Computed values

Q: What does r2SCAN+rVV10 give for Tm2GeTe4 (space group Pnma)?
A: The crystallographic density Dx is 6.85 g/cm^3 and the energy relative to the most stable decomposition products is 99 meV atom⁻¹.

Task: estimate the r2SCAN+rVV10 result for trigonal Al₃CdSb₅ (space group P3m1).
Answer: crystallographic density Dx 4.90 g/cm^3, energy relative to the most stable decomposition products 59 meV atom⁻¹, energy of cohesion 3.07 eV per atom and DOS(EF) 0.11 per eV per atom